HSE06+D3(BJ) gives a neutral oxygen vacancy defect (Vac(O)) (site 1 of 2) in BaO2 (space group Pnma, no. 62) (supercell of 24 atoms) a calculated widest gap near the Fermi level of 4.987 eV and a calculated gap between filled and empty levels of 4.987 eV.
PBE predicts that a NaCl-type CsCl(0 0 1) slab (14.2 Å thick film) has an electron affinity of 1.13 eV.
LDA gives B3P2Sb (space group I-4m2, no. 119) a calculated band gap of 0.44 eV.
HSEsol predicts that PtPdSe4O10 (space group P-1, no. 2) has a calculated band gap of 2.26 eV.
PBEsol gives a 2H-Ge(11-20) slab (H-terminated 6.0 Å slab) an ionization potential of 4.95 eV.
PBEsol gives ordered Hf0.75Zr0.25N (space group Pm-3m, no. 221) a lattice constant a of 4.514 Å.
PET-OMat-S (machine-learned potential) predicts that ordered Hf0.5Ti0.5S2 (space group Pc, no. 7) (remark: without LO-TO splitting) has a highest zone-center phonon of 374 cm-1.
PBE gives a (001)-oriented film of TiSi (ca. 10 Å thick) a work function of 4.09 eV.
r2SCAN gives the (001) surface of monoclinic CoSb2 (space group P21/c) (8.6 Å film) a work function of 4.57 eV.
PBE+D3(BJ) predicts that a neutral gallium vacancy defect (Vac(Ga)) in Al2GaInN4 (space group I-4, no. 82) (supercell of 40 atoms) has a net spin moment of the cell of 3 μB and a largest spin moment on one atom of 0.702 μB.
PBE gives phosphorus substituting for sulfur (P(S)) in ordered SrS0.25Se0.75 (space group R-3m, no. 166) (1 out of 4) a lattice constant a of 4.437 Å, a lattice constant c of 43.03 Å, a mean distance from the doped site to its 6 nearest neighbours of 3.107 Å and a change in volume per atom of 0.635 %.
r2SCAN predicts that Cu3SSe2 (space group Cmcm, no. 63) has a density of states within about 0.4 eV of the Fermi level of 0.358 states/eV per atom.
LDA gives α′-Ag3In (space group Pm-3m) (remark: doubtful) a density of states within about 0.4 eV of the Fermi level of 0.340 states/eV per atom.
PBEsol predicts that the (11-20) surface of Si4C (space group R3m) (5.2 Å film) has a work function of 4.72 eV.
rev-vdW-DF2 predicts that a freestanding sheet of WO2F2 (space group Cmcm, no. 63) (2-layer) has a calculated smallest direct gap of 3.666 eV.
PBE predicts that the (001) surface of Ag (space group Fm-3m) (4.1 Å film) has a work function of 4.34 eV. In the lab, it shows a work function of 4.64 eV (fcc, single crystal, (001) face).